DFT results

Mo at the Σ3(112)[1-10] symmetric tilt GB in fcc Cu, substituted for Cu, areal solute concentration 6.39 atoms/nm²
functional: r²SCAN
smallest distance between two Mo atoms: 2.53 angstrom
shortest Mo-Cu contact: 2.61 angstrom
Bader partial charge on the Mo solute: 0.46 e
increase in normal expansion over the pure, solute-free grain boundary: 0.17 angstrom

clean GaN(10-10) slab, surface N atom (bonded to 3 Ga, and to Hf of the adsorbate; 0.1 Å below the adsorbate-free surface's top heavy atom; one of 2 alike) beside intact adsorbed HfCl4, θ = 1.01 nm⁻²
functional: r²SCAN on r²SCAN+rVV10 geometries
initial-state Bader charge of N (no core hole): -1.59 e
N Bader charge (core-hole state, incl. hole charge): -1.34 e

MoF6(g) + 3 SiH4(g) → Mo(s) + 3 SiF2(g) + 6 H2(g)
functional: optB88-vdW//rev-vdW-DF2
remark: this method missed its lab check, putting depositions too far uphill
ΔE_rxn (electronic): -1.71 eV
free energy change of the reaction at 200 °C, 1 bar of each gas: -5.25 eV
free energy change of the reaction at 300 °C, 1 bar of each gas: -5.92 eV
free energy change of the reaction at 400 °C, 1 bar of each gas: -6.60 eV

gas-phase reaction WF6 + PH3 → W(PH2)F5 + HF
functional: PBE0-D3(BJ)//ωB97X-D3(BJ)
remark: the same calculation in ωB97M-V missed its lab check on transition metals' reaction enthalpies
molar reaction enthalpy ΔrH at T = 298 K: 128.8 kJ/mol

the aqueous cleavage of the Si-C bond of Si(OH)3-CF3 (a cluster model of a low-k film, as made or after a plasma) by F⁻, 3 further explicit waters, etchant at 1 mol/L, associative path
functional: LC-ωPBE-D3(BJ)/SMD//B3LYP-D4
remark: this method missed its lab check; the change with temperature is unreliable
log10 of the per-bond transition state theory rate in s⁻¹ at 80 °C in 1 M etchant: 1.0

Sn 4-atom cluster on dimerized Si(100)-(2×1) carrying a single H on every dimer atom, lowest-energy isomer identified, without surface reaction
functional: HSE06+D3(BJ)//r²SCAN+rVV10
remark: the same calculation in r2SCAN+rVV10 missed its lab check; rests on an intact structure that is metastable against reacting with the surface
binding energy per atom relative to free atoms (positive = bound): 2.51 eV
energy required to break up into separate 2- and 2-atom clusters on the surface: 1.95 eV

O/Ru(10-10) at a coverage of 17.4 atoms/nm², recoil ejection of O from the surface, 0.92 nm² slab at 0 K, outermost O launched along the outward normal, 2 bonds to substrate Ru
functional: r²SCAN
remark: this method missed its lab check on differences between elements' cohesive energies
energy to remove a neutral O atom to infinity without relaxation: 5.95 eV

substitutional Sb on the Si site 2.3 Å below the Mo/Si-terminated (110) surface of tetragonal MoSi2
functional: BEEF-vdW on rescaled rev-vdW-DF2 geometries
remark: the same calculation in rev-vdW-DF2 missed its lab check on pure metals
ΔE_sub (Sb from SbH3(g) − 3/2 H2(g), Si to Si(s)): 0.85 eV
energy of segregation from the corresponding site 4.5 Å deep to this site (negative if favorable): -0.01 eV